Calculated properties

According to r2SCAN, V2BiRbO7 in Pmc2_1, #26 has a magnetic moment of 0.0 μB per atom.